RbMnF4 [P2_1/c, no. 14] | r2SCAN+U | effective mass of electrons 8.60 mₑ
Nd3Co13B2 [P6/mmm, no. 191] | r²SCAN | ΔHf -0.08 eV per atom
MgPd2Cu [I4/mmm, no. 139] | r²SCAN (remark: metallic, and in good metals electrons carry most of the heat) | bulk-to-shear modulus ratio 2.76 | longitudinal speed of sound 4.80 km s⁻¹ | shear-wave speed cs 2.37 km s⁻¹ | vm 2.66 km s⁻¹ | characteristic Debye temperature Θ 328 K | amorphous limit of the lattice thermal conductivity 0.91 W/m-K
Ca3Al4Si2 [C2/m] | r²SCAN | main component Vzz of the EFG tensor at Si -0.39 ×10²¹ V/m² | (Vxx − Vyy)/Vzz at the Si site 0.63